DFT results

Crystal; Case; Functional; Remark; Result
amorphous InGaZnO4 of low density (5.53 g/cm³); Ga atom (bonded to 4 O at 1.81 to 1.88 Å) (the higher in coupling of 2 such), defect-free, quenched sample 8; r2SCAN meta-GGA; "such values missed their lab check; a learned potential made the glass"; "⁷¹Ga quadrupolar coupling constant C_Q 19.0 MHz; quadrupolar asymmetry parameter η_Q 0.39"
amorphous SiO₂ with 4.1 OH per 100 Å² of surface; "H2 adsorbed on a full inhibitor layer of benzotriazole (bound by benzotriazole + OH* → C6H4N3* + H2O; 2.1 per nm²), supercell area of 1.45 nm²"; optB88-vdW//r2SCAN+rVV10; "r2SCAN+rVV10 missed its lab check on layers' densities and losses; one patch of a glass that a learned potential made; the slab has a lower form"; non-dissociative adsorption energy (negative if bound) -0.13 eV
amorphous HfO₂ with 6.7 OH per 100 Å² of surface; "reaction O-H* + Hf(NMe2)4 → O-Hf(NMe2)3* + HNMe2 (Hf(NMe2)4 = tetrakis(dimethylamido)hafnium) at a full inhibitor layer of iodoethane (bound by EtI → C2H5* + I*; 1.7 per nm²), less one molecule per cell,, supercell area of 1.19 nm²"; HSE06-D3(BJ)//r2SCAN+rVV10; "not checked against measurements; one patch of a glass that a learned potential made; other bonds change too"; "E_TS relative to the separated reactants -1.24 eV; reaction barrier from the adsorbed state 0.48 eV; change in transition-state energy due to the inhibitor (inhibited − uninhibited, most favorable site on each) 0.81 eV; ΔE_rxn (separated reactants → adsorbed products) -2.45 eV; reaction energy from the separated reactants to the separated products -1.66 eV"